tetragonal In2GaN3 [I4/mmm] / r²SCAN / electron band mass: 0.10 m_0
B1 lithium chloride / WC / electron band mass: 0.46 m_0
CuAu-ordered GaAlAs2 [P-4m2] / GGA-PBEsol (remark: doubtful) / electron band mass: 0.08 m_0
layered perovskite strontium orthotitanate, -1% biaxial strain in the (001) plane / GGA-PBEsol (remark: doubtful) / electron band mass: 0.57 m_0